Ta3Ag in Cmmm, at 8 GPa; LDA; atomic volume: 16.3 Å³/atom
MoNiAg$_{2}$Al$_{6}$ in Amm2, No. 38, at 9 GPa; r2SCAN; atomic volume: 14.0 Å³/atom